When the reaction Sn-O-H* + Ti(OMe)4 → Sn-O-Ti(OMe)3* + MeOH (next cycle's ligand exchange; following O-H* + SnCl4 → O-SnCl3* + HCl and then O-SnCl3* + H2O → O-SnCl2(OH)* + HCl and then O-SnCl2(OH)* + H2O → O-SnCl(OH)2* + HCl and then O-SnCl(OH)2* + H2O → O-Sn(OH)3* + HCl; the grafted Sn is bonded to one O and one OH of the surface) on α-cristobalite SiO2(101) with a single-silanol density of 4.9 nm⁻² (1.63 nm² supercell) is calculated with r²SCAN+rVV10 (remark: other bonds change too; the starting surface has a lower form), the ZPVE correction to ΔE‡ referenced to the adsorbed reactants is -0.09 eV, the vibrational zero-point contribution to the saddle-point energy relative to the reactants at infinite separation is -0.05 eV and the ΔZPE (separated reactants → separated products) is -0.01 eV.